First-principles data

At the HSE level, Ca$_2$La$_2$O$_5$ (calcium lanthanum oxide) in #64 shows a computed energy gap of 4.98 eV.

According to HSE, Au$_2$BaGeSe$_4$ in #23 has a computed energy gap of 1.04 eV.

According to HSE, In$_2$SnI$_8$ (indium tin iodide) in #12 has a computed energy gap of 2.11 eV.

According to DD-r2SCANH with spin-orbit coupling, Cd2Ta2O7 in Fd-3m has a computed energy gap of 4.22 eV. As measured, it has a band gap of 3.35 eV.